Computed values

Compound	Symmetry	System	Method	Remark	Result	measured
WMo2	Fmmm, no. 69	-	PET-OMat-S (machine-learned potential)	-	cell volume per atom 16 Å³/atom	-
beta-chromium heminitride	P-31m, no. 162	+0.75% biaxial strain in the (0001) plane	PBEsol	-	electronic DOS in a window of about ±0.2 eV centered on the Fermi energy 0.993 states/eV per atom; strain-induced change in total energy 1.331 meV per atom; average in-plane normal stress (+ tensile, − compressive) 3.067 GPa	-
GeSb2Se2Te2	-	two-dimensional (2D) nanosheet, +2% uniaxial strain in its plane, at right angles to a shortest lattice vector	r²SCAN	doubtful	electron affinity χ 4.1 eV	-
Zn2SO	Cm, no. 8	+1.5% shear strain between [001] and [100]	PBEsol	-	mean nearest-neighbour distance 2.063 Å; minimum distance from Zn to its nearest neighbors 1.960 Å; maximum first-shell bond length around zinc 2.026 Å	-
VNbS4	P-6m2	-	r²SCAN	doubtful	total magnetic moment per atom 0.2 Bohr magnetons per atom	-
B2 lithium auride	-	-	AM05	-	electronic DOS in a window of about ±0.2 eV centered on the Fermi energy 0.244 states/eV per atom; Fermi-surface average of vF 11.31 10⁵ m/s	-
barium monosilicide	Cmcm, no. 63	-	PBEsol	-	electronic DOS in a window of about ±0.2 eV centered on the Fermi energy 0.345 states/eV per atom	-
Y2GeSiO7	Cm, no. 8	+1.5% uniaxial strain along [001]	MACE-MPA-0 (machine-learned potential)	-	cell volume per atom 14 Å³/atom	-
Ba3SrBi2	Immm	-0.75% biaxial strain in the (010) plane	PBE	-	cell volume per atom 45 Å³/atom	-
Y2CdS4 thiospinel	-	-1.5% biaxial strain in the (001) plane	PBEsol	doubtful	ε∞ (isotropic average) 6.500; polarization-averaged long-wavelength refractive index 2.550	-
Ge9Si7	Pm, no. 6	+2.4% biaxial strain in the (100) plane	LDA	-	computed bandgap energy 0.0 eV	-
L12-ordered Fe3Pt	-	at 12 GPa	PBEsol	without LO-TO splitting	top zone-centre optical mode 310 cm⁻¹	-
Ge4SSe2Te	Pm, no. 6	+3.6% uniaxial strain along [100]	rev-vdW-DF2	-	cell parameter a 4.610 Å; length of lattice vector b 3.871 Å; cell length c 10.97 Å; D_calc 5.158 g/cm³; mean nearest-neighbour distance 2.559 Å; minimum distance from Ge to its nearest neighbors 2.421 Å	-
Pt2InBi	Pmn21, no. 31	-	PET-OMAD-S (machine-learned potential)	doubtful: it relaxed to a cell whose proportions differ from the given one's by over 8%	incompressibility 117 GPa	-
Sn2CdZnO4	P4/mmm, no. 123	-	PBEsol	-	cell volume per atom 14 Å³/atom	-
cristobalite-type aluminum orthophosphate	I-4, no. 82	-	BLYP	-	elastic stiffness coefficient c13 15.17 GPa; elastic stiffness coefficient c33 65.38 GPa; elastic stiffness coefficient c44 20.84 GPa; ν_VRH 0.103; isotropic aggregate VP 5.260 km/s; polycrystalline transverse sound velocity 3.498 km/s	AlPO4 (α-quartz type, P3121): Poisson's ratio = 0.09 (298 K, Hill average from single-crystal constants, ultrasonic pulse), longitudinal speed of sound = 5.29 km/s (298 K, Hill average from single-crystal constants, ultrasonic pulse), transverse speed of sound = 3.55 km/s (298 K, Hill average from single-crystal constants, ultrasonic pulse)